crystal  space group  case  method  remark  result
epsilon-bismuth oxide  -  N_O, site 8e at 0.13 0.06 0.83  r2SCAN with HSE06 band edges  -  zero-phonon transition energy for electron capture by the q = 0 defect 2.03 eV; lattice reorganization energy λ (e⁻ capture, initial q = 0) 0.82 eV; average phonon energy ⟨ħω⟩ for electron trapping at a defect of charge 0 38 meV; lower-bound Huang-Rhys factor for capture of an electron by the defect with charge 0 21.3; configuration-coordinate crossing-point barrier for electron capture by the 0 charge state 0.44 eV; luminescence peak if a centre of charge 0 captures an electron radiatively 1.21 eV
ZnAl2S4 (zinc thioaluminate)  #227  S_i  r2SCAN with HSE06 band edges  -  zero-phonon transition energy for electron capture by the q = +1 defect 2.44 eV; lattice reorganization energy λ (e⁻ capture, initial q = +1) 0.59 eV; average phonon energy ⟨ħω⟩ for electron trapping at a defect of charge +1 33 meV; lower-bound Huang-Rhys factor for capture of an electron by the defect with charge +1 18.0; configuration-coordinate crossing-point barrier for electron capture by the +1 charge state 1.44 eV; luminescence peak if a centre of charge +1 captures an electron radiatively 1.85 eV
Sr6Pd5O15  #5  Cl_O, site 4c at 0.14 0.85 0.85  r2SCAN with HSE06 band edges  further charges may be stable  ZPL energy for hole capture by the 0 charge state 1.45 eV; reorganisation energy λ for hole capture by a centre of charge 0 0.81 eV; ⟨ħω⟩ (h⁺ capture, initial q = 0) 36 meV; Huang–Rhys factor S (lower bound, hole capture, q = 0) 22.9; classical barrier ΔE_b for non-radiative hole capture in the 0 charge state 0.13 eV; luminescence peak if a centre of charge 0 captures a hole radiatively 0.64 eV
dolomite (calcium magnesium carbonate)  -  Pm_Ca  r2SCAN with HSE06 band edges  -  ZPL energy for hole capture by the 0 charge state 5.26 eV; reorganisation energy λ for hole capture by a centre of charge 0 2.52 eV; ⟨ħω⟩ (h⁺ capture, initial q = 0) 94 meV; classical barrier ΔE_b for non-radiative hole capture in the 0 charge state 0.74 eV; luminescence peak if a centre of charge 0 captures a hole radiatively 2.74 eV; PL band width W(300 K) for hole capture by the 0 state 1.17 eV
BaZnF4  Cmc21  Zn on Ba's site  r2SCAN with HSE06 band edges  -  ZPL energy for hole capture by the -2 charge state 5.64 eV; reorganisation energy λ for hole capture by a centre of charge -2 2.09 eV; ⟨ħω⟩ (h⁺ capture, initial q = -2) 24 meV; Huang–Rhys factor S (lower bound, hole capture, q = -2) 86.7; classical barrier ΔE_b for non-radiative hole capture in the -2 charge state 1.51 eV; luminescence peak if a centre of charge -2 captures a hole radiatively 3.55 eV
Ba2SiSe4  P21/m  interstitial Se  r2SCAN+rVV10 with HSE06 band edges  -  ZPL energy for hole capture by the -2 charge state 2.22 eV; reorganisation energy λ for hole capture by a centre of charge -2 0.73 eV; ⟨ħω⟩ (h⁺ capture, initial q = -2) 15 meV; Huang–Rhys factor S (lower bound, hole capture, q = -2) 49.6; classical barrier ΔE_b for non-radiative hole capture in the -2 charge state 0.76 eV; luminescence peak if a centre of charge -2 captures a hole radiatively 1.49 eV
AgCuAl2Se4  I-42m  Si on Al's site  r2SCAN with HSE06 band edges  -  ZPL energy for hole capture by the 0 charge state 1.50 eV; reorganisation energy λ for hole capture by a centre of charge 0 0.38 eV; ⟨ħω⟩ (h⁺ capture, initial q = 0) 24 meV; Huang–Rhys factor S (lower bound, hole capture, q = 0) 15.9; classical barrier ΔE_b for non-radiative hole capture in the 0 charge state 0.83 eV; luminescence peak if a centre of charge 0 captures a hole radiatively 1.12 eV
Ba2Bi2O5  #14  N_O, site 2a at 0 0 0  r2SCAN with HSE06 band edges  further charges may be stable  zero-phonon transition energy for electron capture by the q = 0 defect 1.74 eV; lattice reorganization energy λ (e⁻ capture, initial q = 0) 0.74 eV; average phonon energy ⟨ħω⟩ for electron trapping at a defect of charge 0 38 meV; lower-bound Huang-Rhys factor for capture of an electron by the defect with charge 0 19.6; configuration-coordinate crossing-point barrier for electron capture by the 0 charge state 0.34 eV; luminescence peak if a centre of charge 0 captures an electron radiatively 1.00 eV